Computed values

- gas-phase dissociative ionization e⁻ + Cu(acac)(PF3) → Cu(PF3)⁺ + acac + 2 e⁻, acac: acetylacetonato: B2GP-PLYP-D3(BJ)//ωB97X-D3(BJ) (remark: not checked against measurements) thermodynamic energy threshold E_thr at 0 K 11.20 eV
- the gas-phase dissociative electron attachment e⁻ + Si3H8 → Si2H5 + SiH3⁻: PBE0-D3(BJ)//ωB97X-D3(BJ) (remark: not checked against measurements) thermodynamic energy threshold E_thr at 0 K 1.80 eV
- the gas-phase ion-pair formation e⁻ + NEtMe2 → NEtMe⁺ (rearranged) + CH3⁻ + e⁻, parent molecule: ethyldimethylamine: B2GP-PLYP-D3(BJ)//ωB97X-D3(BJ) (remark: not checked against measurements) thermodynamic energy threshold E_thr at 0 K 8.37 eV
- the gas-phase dissociative ionization e⁻ + Si(SiH3)2 → Si(SiH3) + SiH3⁺ + 2 e⁻: PBE0-D3(BJ)//ωB97X-D3(BJ) (remark: not checked against measurements) thermodynamic energy threshold E_thr at 0 K 10.87 eV